Within PBEsol, TiNiCuSi2 [I-4m2] is found to have a V/N of 12.9 Å3/atom.